According to PBEsol, B1 cesium fluoride has a unit-cell parameter a of 5.944 Å, a mass per unit volume of 4.804 g/cm3 and a nearest-neighbor distance averaged over all atoms of 2.972 Å. Experiment gives it a = 6.02 Å (NaCl structure, 293 K) and a density of 4.64 g/cm³ (single crystal).